Calculated properties

Ge(100)-(2×1), with one OH and one H on each dimer, and every OH on the same side of the row, etch step (*Ge)2(*GeH)Ge(OH) + HF(g) → (*Ge)2GeF(OH) + *GeH2 (HF breaking the Ge-Ge dimer bond), at the Ge that starts bonded to O at 1.80, Ge at 2.44, Ge at 2.45 and Ge at 2.51 Å, whose 2.51 Å bond breaks, 1.28 nm² cell
functional: r2SCAN+rVV10
Ge-F distance at the transition state (a bond that the reaction forms): 2.37 Å
Ge-H distance at the transition state (a bond that the reaction forms): 2.08 Å
fluorine–hydrogen separation in the transition state for the bond that breaks: 1.00 Å
scissile Ge–Ge bond length in the transition-state geometry: 3.45 Å